| formula | system | method | remark | core-level Mo 3d5/2 binding energy (from the Fermi level, calibrated to one measured line) [eV] | core-level Mo 3d5/2 binding-energy shift (relative to the substrate's own line) [eV] |
|---|---|---|---|---|---|
| bare Mo(110) | surface Mo atom (bonded to 10 Mo, and to W and 2 Cl of the adsorbate; 0.1 Å above the adsorbate-free surface's top heavy atom) beside intact adsorbed WOCl4, coverage 0.89 per nm² | PBEsol ΔSCF on r2SCAN+rVV10 geometries | its lab check passed, but had no case like this; partly dissociated, with a bond stretched by over 18%; at best metastable, as a reacted form is lower | 227.91 | 0.01 |